Task: estimate the GGA-PBEsol result for tetragonal Na2HgO2 (space group I4/mmm) (remark: doubtful).
Answer: conduction-band effective mass 0.67 m_e

Q: What does WC give for tetragonal AlBAs2 (space group P-4m2) (+2% (001) biaxial strain, out-of-plane dimension fixed) (remark: doubtful)?
A: The conduction-band effective mass is 0.21 m_e.

Q: What does GFN1-xTB (tight binding) give for rhombohedral GeC (germanium carbide) (space group R-3m)?
A: The conduction-band effective mass is 0.15 m_e.

Task: estimate the LDA+SOC result for tetragonal ordered Ga0.5Al0.5P (space group P-4m2) (remark: doubtful).
Answer: conduction-band effective mass 0.42 m_e